DFT results

Within SevenNet-0 (machine-learned potential), GdAgOSe in P4/nmm is found to have a mean atomic volume of 19 A^3/atom.
Within PET-OMAD-S (machine-learned potential), Sc2TaCo intermetallic in Imm2 (+2% biaxial strain in the (010) plane) is found to have a mean atomic volume of 18 A^3/atom.